Computed values

At the AM05 level, neutral antisite In on the Ca sublattice in Ca6InO8 in Fm-3m, cubic (30-atom cell, from the pure elements) (remark: doubtful: it includes the strain energy of another functional's geometry) shows a formation energy of 1.28 eV.
At the AK13 level, Mg2Ge3O8 in C2/m, monoclinic shows a mean electronic relative permittivity of 3.036 and a long-wavelength refractive index (mean over directions) of 1.742.
At the DFT (PBEsol) level, a neutral Te interstitial in BaSn2Te3 in Pmc21 (24-atom cell, from the pure elements) shows a formation energy of 0.96 eV.
According to r2SCAN meta-GGA, a (100)-oriented CuNiO2 surface in C2/m, monoclinic (4.8 Å film) (remark: doubtful) has a magnetic moment of 0.25 μB per atom.
At the HSE06 hybrid DFT level, chalcopyrite AgGaS2 in I-42d shows a lattice constant a of 5.765 Å, a lattice constant c of 10.46 Å, a density of 4.619 g/cm³, a mean distance to the nearest neighbour of 2.359 Å and a mean distance from S to its 4 nearest neighbours of 2.429 Å. Experiment gives it a = 5.757 Å and a density of 4.701 g/cm³ (tetragonal, single crystal).
At the r2SCAN meta-GGA level, the (101) surface of Sc5RhGa4 in P4/mmm (12.9 Å film) shows a mean distance to the nearest neighbour of 2.784 Å, a distance between the film's outermost nuclei of 12.39 Å and a shortest distance between two atoms of 2.499 Å.
At the r2SCAN+D3(BJ) level, Nb2Sn2Te5SSe2 in Cm, monoclinic shows a formation energy of -0.44 eV per atom.
According to r2SCAN+SOC, TiNb2Si3Ge3 in C2 has a formation energy of -0.43 eV per atom.
According to r2SCAN+SOC, a neutral Cu vacancy in Sc2CuGa2 in P4/mbm (30-atom cell, from the pure elements) (remark: doubtful: it includes the strain energy of another functional's geometry) has a formation energy of 1.58 eV.
According to r2SCAN meta-GGA, a (001) film of yttrium oxide (about 13 Å thick, with Gd for the outermost Y) has an ionization energy of 3.92 eV.
At the DFT-LDA level, a (11-20)-oriented Al2NP surface in R3m, rhombohedral (8.7 Å film) (remark: doubtful: it includes the strain energy of another functional's geometry) shows a surface energy of 0.62 J/m².
According to LAK, a Br-for-Te substitution (next to 3 Hf) in HfSnSe2Te2 in P3m1, trigonal (1 in 8) has a density of states within about 0.4 eV of the Fermi level of 0.266 states/eV per atom.
At the DFT-LDA level, the (11-20) surface of Y3Sb2S in P-3m1 (12.5 Å film) shows a density of states within about 0.2 eV of the Fermi level of 0.391 states/eV per atom.
According to r2SCAN meta-GGA, Mo substituting for Hf in CaHfCu4Al2 in P-6m2 (1 in 4) has a density of states within about 0.4 eV of the Fermi level of 0.394 states/eV per atom.
According to MACE-MPA-0 (machine-learned potential), a Mg-for-Ir substitution in Cu3Au-type NbIr3 (1 in 24) has a substitution energy of 1.34 eV.
At the DFT (PBEsol) level, HgP2 in P43212 shows a volume of 22.5 Å³ per atom.
At the r2SCAN meta-GGA level, a neutral vacancy on the Sb sublattice in TiMn2Sb in Fm-3m, cubic (32-atom cell, from the pure elements) (remark: doubtful) shows a formation energy of 2.41 eV.
At the DFT (PBEsol) level, a Sc-for-La substitution (8-fold site) in lanthanum oxyorthosilicate in P2_1/c, monoclinic (1 in 8) shows a substitution energy of 1.35 eV.
At the HSE06 hybrid DFT level, Np2Ni2In in P4/mbm, tetragonal (remark: not the ground state) shows a density of states within about 0.4 eV of the Fermi level of 0.600 states/eV per atom, a spin polarisation near the Fermi level of 22.19 % and a largest spin moment on one atom of 3.547 μB.
At the DFT (PBEsol) level, a Li-for-Ga substitution in Ga2S2Te in I4_1md, tetragonal (1 in 12) shows a substitution energy of 0.56 eV.
According to rev-vdW-DF2, a neutral Ti interstitial in TiPt4S4Se6 in P3m1 (45-atom cell, from the pure elements) has a formation energy of -1.74 eV.
According to PET-OMat-S (machine-learned potential), a neutral vacancy on the vanadium sublattice in V2Al in I4/mmm, tetragonal (27-atom cell, Al-rich) has a formation energy of 1.93 eV.
At the PET-MAD-S 1.6 (machine-learned potential) level, neutral antisite Cu on the Al sublattice in ZrCuAl in P-6m2, hexagonal (36-atom cell, from the pure elements) shows a formation energy of 0.88 eV.
According to DFT (PBEsol), a (001)-oriented AuIn3 surface in Pmmn, orthorhombic (18.1 Å film) (remark: doubtful) has a work function of 4.00 eV.
At the HSE12s level, a (001)-oriented VAu8 surface in I4/mmm, tetragonal (8.0 Å film) (remark: not the ground state) shows a density of states within about 0.2 eV of the Fermi level of 0.313 states/eV per atom, a spin polarisation near the Fermi level of -4.78 % and a largest spin moment on one atom of 2.806 μB.
According to DFT (PBEsol), a (100)-oriented Ti4VIr3 surface in I4/mmm, tetragonal (4.3 Å film) (remark: doubtful) has a density of states within about 0.2 eV of the Fermi level of 1.011 states/eV per atom.
At the DD-r2SCANH level, I substituting for Cl in Cs2AgAuCl2Br4 in I4/mmm (1 in 8) shows a theoretical widest gap near the Fermi level of 1.703 eV and a theoretical gap between filled and empty levels of 1.363 eV.
At the DFT (PBEsol) level, a (10-10) film of Li3LaAs2 (about 11 Å thick, with Na for the outermost Li) shows an ionization energy of 3.04 eV.
At the DFT (PBEsol) level, a Mn-for-Ag substitution (6-fold site) in Ag4TeO4S in P2_13, cubic (1 in 16) (remark: doubtful: the moment doesn't fit the electron count, so bands are partly filled on this k-mesh) shows a net spin moment of the cell of 4.25 μB and a largest spin moment on one atom of 3.783 μB.
According to DFT (PBEsol), neutral antisite Nb on the vanadium sublattice in HfNb2VN4 in P3m1, trigonal (32-atom cell, from the pure elements) has a formation energy of -0.52 eV.
At the PBE0 level, Ag3SbF12 in P-1, triclinic shows a theoretical widest gap near the Fermi level of 2.177 eV and a theoretical gap between filled and empty levels of 0.457 eV.
At the PET-OMat-S (machine-learned potential) level, Re substituting for Mn (site 2 of 3) in TaMn5Al4 in P4/mmm (1 in 20) shows a substitution energy of 0.32 eV.